Simulation summary

With HSE06 hybrid DFT, we obtain for the (As_N + Sc_Ga) complex in hexagonal GaN (charge +2, spin 1, about Cs symmetry, nucleus: Ga with 4 N at 1.95 to 1.96 Å, 3.51 Å from the atom with the most spin) (remark: the isotropic part lacks core polarization) an isotropic ⁶⁹Ga hyperfine coupling a of -13.5 MHz and an axial ⁶⁹Ga hyperfine coupling b (A∥ = a + 2b) of -0.38 MHz.